HSEsol gives ordered InAs$_{0.4}$Sb$_{0.6}$ (C2/m) an electronic density of states near the Fermi level (within about 0.4 eV) of 0.463 states/eV per atom.

AM05 gives the Cu$_\text{Mn}$ defect in CrB-type manganese monoboride (1 in 12) an electronic density of states near the Fermi level (within about 0.4 eV) of 0.664 states/eV per atom, a degree of spin polarisation around E$_F$ of 19.61 %, a total spin magnetic moment of the cell of 17.72 μB and a largest single-site spin moment (m$_{max}$) of 1.765 μB.

r2SCAN+SOC gives the neutral Zn$_\text{Pd}$ defect (site 4 of 4) in Bi$_2$ZnPd$_9$ (P4/mmm) (24-atom cell) an electronic density of states near the Fermi level (within about 0.4 eV) of 0.389 states/eV per atom.

HSE12s predicts that the neutral V$_\text{Al}$ defect in Al$_3$RhNb$_2$ (P6$_3$/mmc) (36-atom cell) has an electronic density of states near the Fermi level (within about 0.4 eV) of 0.544 states/eV per atom.

DFT-HSE06 gives the Sc$_\text{Hf}$ defect (site 2 of 3) in Al$_2$TaHf$_3$C$_2$ (P3m1) (1 in 12) an electronic density of states near the Fermi level (within about 0.4 eV) of 0.276 states/eV per atom.

rVV10 predicts that the neutral V$_\text{Mg}$ defect in Mg$_4$SrGe$_3$ (P4/mmm) (32-atom cell) has an electronic density of states near the Fermi level (within about 0.4 eV) of 0.231 states/eV per atom.

DFT-HSE06 gives the neutral V$_\text{Au}$ defect (11-fold site) in Cu$_2$AgAu$_4$ (Pbam) (28-atom cell) an electronic density of states near the Fermi level (within about 0.4 eV) of 0.232 states/eV per atom.

DFT-HSE06 predicts that the In$_\text{Zn}$ defect in GaZnMg (P$\bar{6}$m2) (1 in 12) has an electronic density of states near the Fermi level (within about 0.4 eV) of 0.252 states/eV per atom.

MS0 predicts that the Zr$_\text{Nb}$ defect (site 3 of 4) in Nb$_4$Ta$_2$As$_3$P$_3$ (P1) (1 in 16) has an electronic density of states near the Fermi level (within about 0.4 eV) of 0.294 states/eV per atom.

HISS predicts that V$_2$Zr$_3$C$_5$ (C2/m) has an electronic density of states near the Fermi level (within about 0.4 eV) of 0.258 states/eV per atom.

DFT-PBEsol gives the neutral V$_\text{In}$ defect in InAuLaSr (F$\bar{4}$3m) (32-atom cell) an electronic density of states near the Fermi level (within about 0.4 eV) of 0.658 states/eV per atom.

DFT-r2SCAN predicts that the Co$_\text{Ir}$ defect in IrCa$_4$ (Pm$\bar{3}$m) (1 in 8) has an electronic density of states near the Fermi level (within about 0.4 eV) of 0.632 states/eV per atom.

DFT-PBEsol gives the Hg$_\text{In}$ defect in InZnPd$_2$ (P4/mmm) (1 in 8) an electronic density of states near the Fermi level (within about 0.4 eV) of 0.372 states/eV per atom.

r2SCAN+SOC gives a neutral Al-on-Ga antisite in PtGaAl4 (Fddd) (24-atom cell) an electronic density of states near the Fermi level (within about 0.4 eV) of 0.230 states/eV per atom.

mBEEF predicts that a neutral Pd-on-Mg antisite in MgZrPd (P31m) (27-atom cell) has an electronic density of states near the Fermi level (within about 0.4 eV) of 0.787 states/eV per atom.

DFT-PBEsol predicts that GaTi$_4$C$_2$S (P$\bar{6}$m2) has an electronic density of states near the Fermi level (within about 0.4 eV) of 0.334 states/eV per atom.

DFT-r2SCAN predicts that the Re$_\text{Pt}$ defect (10-fold site) in Pt$_3$Ge$_2$ (Cmcm) (16.7% Re) has an electronic density of states near the Fermi level (within about 0.4 eV) of 0.454 states/eV per atom.

DFT-r2SCAN gives a neutral Bi-on-Pd antisite (site 1 of 4) in Hf2Pd9Bi (P4/mmm) (24-atom cell) an electronic density of states near the Fermi level (within about 0.4 eV) of 0.299 states/eV per atom.

DFT-HSE06 predicts that Cu$_4$Sr$_2$GeP$_3$ (P$\bar{4}$m2) has an electronic density of states near the Fermi level (within about 0.4 eV) of 0.236 states/eV per atom.

DFT-PBEsol gives HfZr3Co4 (Pmmm) an electronic density of states near the Fermi level (within about 0.4 eV) of 1.094 states/eV per atom.

DFT-HSE06 gives VNbZrGe$_6$ (P2) an electronic density of states near the Fermi level (within about 0.4 eV) of 0.260 states/eV per atom and a Zr$_2$VGe$_6$–Nb$_2$VGe$_6$ mixing energy (C222 endmembers as reference) of -5.051 meV/atom.

DFT-HSE06 predicts that the neutral V$_\text{Co}$ defect in Co$_2$RuW (P4/mmm) (32-atom cell) has an electronic density of states near the Fermi level (within about 0.4 eV) of 0.336 states/eV per atom.

DFT-HSE06 predicts that the Ti$_\text{Zr}$ defect in Nb$_4$Ta$_3$Zr (P4/mmm) (1 in 4) has an electronic density of states near the Fermi level (within about 0.4 eV) of 1.233 states/eV per atom.

HSEsol predicts that Sc4Se3S (Cmmm) has an electronic density of states near the Fermi level (within about 0.4 eV) of 0.400 states/eV per atom.

DFT-r2SCAN predicts that the Hf$_\text{Ti}$ defect (next to 1 Ru) in RuTaTi$_4$ (C2/m) (1 in 24) has an electronic density of states near the Fermi level (within about 0.4 eV) of 1.067 states/eV per atom.

DFT-PBEsol predicts that the neutral Au$_\text{Pd}$ defect (site 1 of 6) in In$_4$AuPd$_{15}$ (P4/mmm) (40-atom cell) has an electronic density of states near the Fermi level (within about 0.4 eV) of 0.770 states/eV per atom.

DFT (LDA) predicts that InCuY$_4$ (P2$_1$/m) has an electronic density of states near the Fermi level (within about 0.4 eV) of 1.077 states/eV per atom.

HISS gives the neutral Ga$_\text{In}$ defect (site 1 of 4) in Ga$_2$In$_4$N$_5$As (P1) (24-atom cell) an electronic density of states near the Fermi level (within about 0.4 eV) of 0.051 states/eV per atom.

vdW-DF-cx predicts that the F$_\text{N}$ defect in Zr$_2$HfN (R$\bar{3}$m) (1 in 7) has an electronic density of states near the Fermi level (within about 0.4 eV) of 0.978 states/eV per atom.

GAM gives VCr3Rh20 (Fmm2) an electronic density of states near the Fermi level (within about 0.4 eV) of 1.271 states/eV per atom.

GAM predicts that a neutral N interstitial in NbTi5Si6 (Immm) (24-atom cell) has an electronic density of states near the Fermi level (within about 0.4 eV) of 0.583 states/eV per atom.

DFT-PBEsol gives the neutral Fe$_\text{Ti}$ defect (site 2 of 2) in FeTi$_3$S$_6$ (P$\bar{3}$1c) (40-atom cell) an electronic density of states near the Fermi level (within about 0.4 eV) of 0.726 states/eV per atom, a degree of spin polarisation around E$_F$ of 7.14 %, a total spin magnetic moment of the cell of 5.047 μB and a largest single-site spin moment (m$_{max}$) of 1.527 μB.